Computed values

## TaAt4 in C2/m, S substituting for At (site 3 of 3), 1 in 24
rev-vdW-DF2 results
remark: doubtful: it includes the strain energy of another functional's geometry
substitution energy: -0.20 eV

## hexagonal molybdenum mononitride in #194, Hf_Mo (site 1 of 2), 1 in 36
MACE-MPA-0 (machine-learned potential) results
substitution energy: -1.95 eV

## In4Al2P3As3 in Pmm2, S substituting for P (site 2 of 3), 1 in 6
DFT (PBEsol) results
substitution energy: 0.20 eV

## Ba2ScAsO6 in Fm-3m, N substituting for O, 1 in 24
hybrid DFT (HSE06) results
substitution energy: 5.68 eV

## CaAg2In2 in Fmmm, Zr substituting for Ca, 1 in 6
DFT (PBEsol) results
substitution energy: 1.47 eV

## trigonal Ti3NiS6 in #163, Zr_Ti (site 2 of 2), 1 in 12
DFT (r2SCAN) results
substitution energy: -0.36 eV

## monoclinic LaCu6In6 in #12, Mn_Cu (site 1 of 2), 1 in 12
BLYP results
remark: doubtful: it includes the strain energy of another functional's geometry
substitution energy: 0.28 eV

## triclinic Cd5ZnSe6 in #1, Au_Cd (site 1 of 5), 1 in 10
DFT (r2SCAN) results
substitution energy: 2.43 eV

## cubic TiNiCuZn in #216, Cd_Cu, 1 in 8
DFT (PBEsol) results
substitution energy: 0.89 eV

## rhombohedral SrPuO4 in #166, N_O (4-fold site), 1 in 16
hybrid DFT (HSE06) results
remark: doubtful: the cells may be in different spin or electronic states, so their differences needn't come from the stated change
substitution energy: 3.79 eV

## wolframite-type MgWO4 in P2/c, In substituting for W, 1 in 4
DFT (r2SCAN) results
remark: doubtful
substitution energy: 9.26 eV

## Ag3SbTe4 in Pmn21, Hf substituting for Sb, 1 in 4
r²SCAN+D3(BJ) results
substitution energy: -1.90 eV